PBEsol ΔSCF on r2SCAN+rVV10 geometries gives a surface Ir atom (bonded to 9 Ir, and to C of the adsorbate; 1.1 Å below the adsorbate-free surface's top heavy atom) beside intact adsorbed Pt(MeCp)Me3 on 0.25 ML O(fcc)/Ir(111)-(2×2) (areal coverage of 0.98 per square nanometer) (remark: its lab check passed, but had no case like this) a binding energy of the Ir 4f7/2 photoemission line (zero at the Fermi level, calibrated using one measured line) of 60.35 eV and an Ir 4f7/2 chemical shift referenced to the substrate's own Ir 4f7/2 line of -0.46 eV.